{"compound": "VTiO₄", "system": "(110) film, about 14 Å thick ({112} on the underlying tetragonal axes)", "method": "r2SCAN", "VBM depth below vacuum [eV]": 5.39}
{"compound": "(112̄0) calcium metagermanate surface", "space_group": "R3̄, #148", "system": "10.3 Å film", "method": "HSE06", "VBM depth below vacuum [eV]": 7.23}
{"compound": "ThOPo", "space_group": "P4/nmm", "system": "sheet, 2 layers", "method": "r2SCAN+D3(BJ)", "VBM depth below vacuum [eV]": 5.21}
{"compound": "(010) Al₂InNAs₂ surface", "space_group": "Cm, #8", "system": "5.6 Å film", "method": "LDA", "VBM depth below vacuum [eV]": 5.17}
{"compound": "InAl2PSb2", "space_group": "P3m1", "system": "(11-20) surface, 6.4 Å film", "method": "HSE06", "VBM depth below vacuum [eV]": 5.39}
{"compound": "Mg4NiO5", "space_group": "C2/m", "system": "(100) surface, 12.8 Å film", "method": "HSE06", "VBM depth below vacuum [eV]": 4.08}
{"compound": "(010) Ca₆S₅ surface", "space_group": "C2/m, #12", "system": "6.0 Å film", "method": "PBEsol", "VBM depth below vacuum [eV]": 3.45}
{"compound": "Mo₂WS₅Te", "space_group": "Cm, #8", "system": "sheet, 1 layer", "method": "r2SCAN", "remark": "doubtful", "VBM depth below vacuum [eV]": 5.36}
{"compound": "(001) AgYSe₂ surface", "space_group": "P2₁2₁2₁, #19", "system": "20.4 Å film", "method": "optB88-vdW", "VBM depth below vacuum [eV]": 6.03}
{"compound": "(001) cadmium hexafluorozirconate surface", "space_group": "Fm3̄m, #225", "system": "8.4 Å film", "method": "r2SCAN+rVV10", "VBM depth below vacuum [eV]": 10.33}
{"compound": "Ba4AsBr5", "space_group": "Immm", "system": "(100) surface, 4.9 Å film", "method": "LDA", "VBM depth below vacuum [eV]": 3.76}
{"compound": "(010) HfBa₂OS₃ surface", "space_group": "Immm, #71", "system": "10.0 Å film", "method": "r2SCAN+D3(BJ)", "VBM depth below vacuum [eV]": 4.51}
{"compound": "PBr5", "space_group": "Pbcm", "system": "(001) surface, 8.4 Å film", "method": "HSE06", "VBM depth below vacuum [eV]": 6.62}
{"compound": "AsP₅", "system": "neutral phosphorus-on-arsenic antisite in a sheet, 30-atom cell", "method": "LDA", "remark": "doubtful", "VBM depth below vacuum [eV]": 5.29}
{"compound": "(010) HgBeS₂ surface", "space_group": "Pmn2₁, #31", "system": "15.3 Å film", "method": "r2SCAN", "VBM depth below vacuum [eV]": 5.66}
{"compound": "(112̄0) SnCd₄S₃Te₂ surface", "space_group": "R3m, #160", "system": "4.1 Å film", "method": "PBEsol", "VBM depth below vacuum [eV]": 5.38}
{"compound": "(112̄0) PtBaTe surface", "space_group": "P6₃/mmc, #194", "system": "4.6 Å film", "method": "PBEsol", "VBM depth below vacuum [eV]": 2.83}
{"compound": "(100) NbRb₂O₃F surface", "space_group": "I4mm, #107", "system": "4.0 Å film", "method": "r2SCAN", "VBM depth below vacuum [eV]": 4.69}
{"compound": "Ga4BP4Sb", "space_group": "R3m", "system": "(11-20) surface, 7.6 Å film", "method": "HSE06", "VBM depth below vacuum [eV]": 5.15}
{"compound": "Hf2Zr3S7Se3", "system": "Ti substituting for Hf (next to 2 S and 4 Se) in a sheet, 1 in 4", "method": "r2SCAN", "VBM depth below vacuum [eV]": 6.27}
{"compound": "(010) GaAgSTe surface", "space_group": "Cc, #9", "system": "8.4 Å film", "method": "mBEEF", "VBM depth below vacuum [eV]": 5.73}
{"compound": "(112̄0) LaCsTe₂ surface", "space_group": "R3̄m, #166", "system": "7.0 Å film", "method": "r2SCAN+D3(BJ)-ATM", "VBM depth below vacuum [eV]": 4.04}
{"compound": "layered perovskite potassium tetrafluoronickelate(II)", "system": "(001) slab, 6.5 Å film", "method": "r2SCAN+rVV10", "remark": "not the ground state", "VBM depth below vacuum [eV]": 4.30}
{"compound": "(110) HfCu₂Se₂Te surface", "space_group": "C2/m, #12", "system": "11.5 Å film", "method": "r2SCAN", "VBM depth below vacuum [eV]": 5.46}
{"compound": "(110) Cu₃Ag₂F₈ surface", "space_group": "C2/m, #12", "system": "5.1 Å film", "method": "PBEsol", "VBM depth below vacuum [eV]": 6.16}
{"compound": "Cd2Zn3S5", "space_group": "C2", "system": "(100) surface, 13.2 Å film", "method": "HISS", "VBM depth below vacuum [eV]": 6.63}
{"compound": "(100) InBa₂O₃Cl surface", "space_group": "P4/nmm, #129", "system": "6.3 Å film", "method": "r2SCAN", "VBM depth below vacuum [eV]": 4.59}
{"compound": "Ba2HfSe4", "space_group": "I4/mmm", "system": "(100) surface, 5.1 Å film", "method": "HSE06", "VBM depth below vacuum [eV]": 5.23}
{"compound": "RhGaSe3", "system": "neutral Rh vacancy in a sheet, 20-atom cell", "method": "TASK", "remark": "doubtful", "VBM depth below vacuum [eV]": 5.57}
{"compound": "In2PAs", "space_group": "Pca21", "system": "(100) surface, 10.9 Å film", "method": "HSE06", "VBM depth below vacuum [eV]": 5.32}
{"compound": "(100) ordered GaAs₀.₅Sb₀.₅ surface", "space_group": "Pmn2₁, #31", "system": "10.4 Å film", "method": "HSE06", "VBM depth below vacuum [eV]": 5.10}
{"compound": "NaLiZnO2", "space_group": "C2/m", "system": "(100) surface, 10.5 Å film", "method": "LDA", "VBM depth below vacuum [eV]": 4.31}